r2SCAN predicts that a (10-11)-oriented surface of AlB2-type ErSi2 (Si-terminated, with Er beneath) has a work function Φ of 4.1 eV. r2SCAN predicts that a (001)-oriented surface of As1 Cu3 S2 Se2 [C2, monoclinic] (terminated by a half-occupied layer of Cu, with Se beneath) has a work function Φ of 4.8 eV. r2SCAN predicts that the (001) surface of PrOsPO [P4/nmm] (ending in P over 2 Os) has a work function Φ of 5.2 eV. r2SCAN predicts that a (110)-oriented surface of Ga12 Pd1 Y4 [Im-3m, cubic] (terminated by 2 Ga, with Y2Ga2 beneath) has a work function Φ of 4.0 eV. r2SCAN gives a (110)-oriented surface of C1 N3 Ti4 [Pm-3m, cubic] (terminated by a half-occupied layer of Ti2N2, with Ti2CN beneath) a work function Φ of 2.9 eV. r2SCAN predicts that a (101)-oriented surface of Al9 Pd2 Sr1 [I41/amd, tetragonal] (Sr-terminated, with 2 Al beneath) has a work function Φ of 3.0 eV. r2SCAN gives a (001)-oriented surface of Cu2 Hf1 Si4 Ti1 [P4mm, tetragonal] (Si-terminated, with Ti beneath) a work function Φ of 4.1 eV. r2SCAN predicts that a (110)-oriented surface of La4 O19 Os6 [I23, cubic] (O-terminated, with Os beneath) has a work function Φ of 4.0 eV. r2SCAN gives a (101)-oriented surface of Al1 O4 V2 [I41/amd, tetragonal] (V-terminated, with Al beneath) a work function Φ of 3.7 eV. r2SCAN predicts that a (111)-oriented surface of Au1 Cu4 Tb1 [F-43m, cubic] (terminated by 3 Cu, with Tb beneath) has a work function Φ of 4.7 eV. r2SCAN gives a (311)-oriented surface of C1 N7 Ta8 [Fm-3m, cubic] (terminated by a half-occupied layer of N, with a half-occupied layer of Ta, CN2 (out of CN3) and 4 Ta beneath) a work function Φ of 4.1 eV. r2SCAN+rVV10 gives a (101)-oriented surface of Ag1 In3 Sb2 Te2 [P-4m2, tetragonal] (In-terminated, with Sb and Ag beneath) a work function Φ of 4.1 eV.